At the DFT (PBEsol) level, ScInO3 [R-3, No. 148] shows a formation enthalpy of -2.56 eV per atom.

At the hybrid DFT (HSE06) level, indium-site lead (PbIn) in pyrochlore indium disilicate (substituted fraction x = 1/8) (remark: doubtful: a missing or small moment may come from starting with too little spin, or none) shows a calculated largest eigenvalue gap in the neighborhood of the Fermi level of 1.833 eV, a calculated energy gap between occupied and unoccupied states of 0.000 eV, a net μ_spin per cell of 0.000 μB and a largest atomic spin magnetic moment of 0.000 μB.

At the PET-OMat-S (machine-learned potential) level, FeCoPt3Ni4 [Cm, No. 8] shows a formation enthalpy of -0.12 eV per atom.

According to r2SCAN+rVV10, a neutral magnesium-site vacancy (VMg) (site 3 of 3) in Mg5Pt6Ni [Immm, No. 71] (36-atom supercell, elemental reference states) has a ΔE_f of 2.80 eV.

According to DFT-LDA, a neutral molybdenum-site vacancy (VMo) (next to 2 Mo and 6 Ta) in Ta2Mo5 [R-3m, No. 166] (28-atom supercell) has a D(E) averaged from about 0.4 eV below to about 0.4 eV above E_F of 0.638 states/eV per atom.

According to r2SCAN+rVV10, a neutral gallium-site vacancy (VGa) (5-fold site) in Sc3In3Ga2N8 [Cm, No. 8] (48-atom supercell) (remark: doubtful: the moment doesn't fit the electron count, so bands are partly filled on this k-mesh) has a net μ_spin per cell of 2.551 μB and a largest atomic spin magnetic moment of 0.286 μB.

At the PET-OMat-S (machine-learned potential) level, ScIn3Ti2Zn2N2 [Fmmm, No. 69] (remark: doubtful: the cell and its end members may not have kept one structure) shows a Sc2TiZnN–In2TiZnN mixing energy (P4/mmm endmembers as reference) of -9.804 meV per atom.

According to hybrid DFT (HSE06), the (001) surface of MnBiSe2Br [Pnma] (12.7 Å film) (remark: not the ground state) has a specific surface energy of 0.28 J/m².

According to r2SCAN+D3(BJ)+SOC, Bi substituting for Si (site 2 of 3) in VSiC2 [P3m1] (1 in 12) has a D(E) averaged from about 0.4 eV below to about 0.4 eV above E_F of 0.360 states/eV per atom.

At the DD-r2SCANH level, germanium-site tellurium (TeGe) (site 2 of 3) in wollastonite-type calcium metagermanate (substituted fraction x = 1/6) shows a calculated largest eigenvalue gap in the neighborhood of the Fermi level of 6.128 eV and a calculated energy gap between occupied and unoccupied states of 6.128 eV.

According to HSEsol, the (010) surface of In2B2As3Sb [Cm] (3.7 Å film) has a calculated band gap E_g of 1.52 eV.

At the r2SCAN+SOC level, TiV2Sn [P4_2/mmc, No. 131] shows a D(E) averaged from about 0.4 eV below to about 0.4 eV above E_F of 1.344 states/eV per atom.

According to PET-MAD-S 1.6 (machine-learned potential), V8Mo3 [C2/m] has a G_H of 52.44 GPa, a VRH Young's modulus of 142.3 GPa, a Poisson's ratio (Hill) of 0.356, a longitudinal acoustic velocity (polycrystalline average) of 5.608 km/s, an isotropic aggregate V_S of 2.648 km/s and an elastic Debye temperature θ_D of 367.8 K.

At the vdW-DF2 level, the Ti3PdNi2 (110) surface [P4/mmm, No. 123] (7.9 Å thin film) shows a D(E) averaged from about 0.2 eV below to about 0.2 eV above E_F of 1.289 states/eV per atom.

According to PBEsol+DMFT, MnIr5Sn6 [P-62m, No. 189] (close dopant pair) has a maximum dynamically screened moment of a d shell in the paramagnetic state of 3.537 μB and a largest unscreened (instantaneous) d-shell local moment of 3.674 μB.

According to BLYP, the PtPdAgB (11-20) surface [R3m, No. 160] (6.1 Å thin film) has a WF of 4.36 eV.

At the hybrid DFT (HSE06) level, Co substituting for Ta in TaTe4 [C2/c] (1 in 6) (remark: doubtful: the moment doesn't fit the electron count, so bands are partly filled on this k-mesh) shows a net μ_spin per cell of 3 μB and a largest atomic spin magnetic moment of 2.296 μB.

According to DFT (PBEsol), arsenic-site phosphorus (PAs) in Si3As4 [P-43m, No. 215] (substituted fraction x = 1/16) has a substitution energy E_sub of -0.17 eV.

According to hybrid DFT (HSE06), B2 GdCu has a calculated band gap E_g of 0.00 eV.

According to PET-OMat-S (machine-learned potential), Ta5Nb3Ru [Imm2, No. 44] has an atomic volume of 17.7 Å3/atom.

At the DFT (PBEsol) level, the Ba2InO3F (100) surface [P4/nmm, No. 129] (6.2 Å thin film) shows an electron affinity (EA) of 2.63 eV.

According to DFT (r2SCAN), neutral interstitial zirconium (Zr_{i}) in Na2MnZrSe4 [P2/m, No. 10] (32-atom supercell) (remark: not the ground state) has a calculated energy gap between occupied and unoccupied states of 0.000 eV.

At the EV93 level, Sr2Pt2GaSn3 [P1] shows a D(E) averaged from about 0.4 eV below to about 0.4 eV above E_F of 0.354 states/eV per atom.

At the DFT (PBEsol) level, the (10-10) surface of Sc4Ru3Ga [R-3m] (3.9 Å film) shows a D(E) averaged from about 0.2 eV below to about 0.2 eV above E_F of 0.703 states/eV per atom.